| compound | symmetry | functional | bulk modulus K [GPa] | measured |
|---|---|---|---|---|
| tetragonal PbTiO$_3$ | - | PBE+U | 65 | bulk modulus 81.56 GPa |
| CdCuS2 | P3m1 | AM05 | 66 | - |
| MgZnO$_2$ | Pmn2$_1$ | DFT (PBEsol) | 133 | - |
| diamond-cubic Ge | - | GFN1-xTB (tight binding) | 69 | bulk modulus 75 GPa (diamond, single crystal, adiabatic) |